Simulation summary

optB86b-vdW gives a (0001)-oriented rhombohedral Mn3Fe4 surface [R-3m, no. 166] (film thickness 5.6 Å) (remark: doubtful: it includes the strain energy of another functional's geometry) a surface energy of 2.61 J/m².
DFT-PBE gives a (010)-oriented monoclinic Ag2CdSn surface [P21/m, no. 11] (film thickness 4.8 Å) a surface energy of 0.48 J/m².
DFT-PBE gives neutral antisite Te on the Se sublattice in a sheet of BiSbSeTe2 (35-atom cell, μi = μi(pure element)) a formation energy of 0.42 eV.
r2SCAN+rVV10 gives the (100) surface of WMoN2 [Imm2] (7.2 Å film) (remark: doubtful: it includes the strain energy of another functional's geometry) a surface energy of 2.41 J/m².
DFT-PBEsol gives a (10-10)-oriented trigonal AuCu3Sn4 surface [P-3m1, no. 164] (film thickness 7.2 Å) a mean distance to the nearest neighbour of 2.567 Å, a distance between the film's outermost nuclei of 5.717 Å and a shortest distance between two atoms of 2.465 Å.
DFT-PBEsol gives a (110)-oriented orthorhombic Co2PtAl surface [Pmmm, no. 47] (film thickness 8.5 Å) a density of states within about 0.2 eV of the Fermi level of 1.305 states/eV per atom, a spin polarisation near the Fermi level of -65.31 % and a largest spin moment on one atom of 1.464 μB.
DFT-PBEsol predicts that a (010)-oriented orthorhombic WMoSi4 surface [Cmmm, no. 65] (film thickness 15.6 Å) has a work function of 4.49 eV.
DFT-r2SCAN gives a Cu substitutional on Pt in tetragonal Ti2Pt2GeSi [P-4m2, no. 115] (sublattice concentration 1/16) a lattice constant a of 4.167 Å, a lattice constant c of 5.900 Å, a mean distance from the doped site to its 8 nearest neighbours of 2.503 Å and a change in volume per atom of -0.563 %.
r2SCAN+D3(BJ) predicts that a freestanding sheet of monoclinic HfSnS4 [P2/m, no. 10] (2L) has an electron affinity of 6.27 eV.
DFT-PBE gives neutral interstitial Ge in trigonal PbGe7 [P3m1, no. 156] (Ge-rich environment, 32 atoms per supercell) a formation energy of 1.03 eV.
DFT (LDA) gives neutral antisite Zr on the Sn sublattice in cubic Zr3Sn [Fm-3m, no. 225] (32 atoms per supercell) a density of states within about 0.4 eV of the Fermi level of 1.278 states/eV per atom.
DFT-r2SCAN gives a (11-20)-oriented rhombohedral PtHg2GaPb2 surface [R-3m, no. 166] (film thickness 9.5 Å) a work function of 4.20 eV.
DFT-PBE predicts that tetragonal FeCo3PdNi3 [P4mm, no. 99] has a density of states within about 0.4 eV of the Fermi level of 1.083 states/eV per atom, a spin polarisation near the Fermi level of -67.69 % and a largest spin moment on one atom of 2.794 μB.
PBE+D3(BJ) predicts that rhombohedral MgSbSe3 [R-3, no. 148] has a lattice constant a of 6.646 Å, a lattice constant c of 20.23 Å, a density of 4.931 g/cm³, a mean distance to the nearest neighbour of 2.561 Å and a mean spacing of the layers of 6.742 Å.
DFT-PBE predicts that a (100)-oriented Th2S3-type Ti2O3 surface (film thickness 3.9 Å) has a surface energy of 0.94 J/m².
PET-OMat-S (machine-learned potential) predicts that an Al substitutional on Ge in orthorhombic ZrTiGe2O8 [Immm, no. 71] (sublattice concentration 1/6) has a substitution energy of -2.02 eV.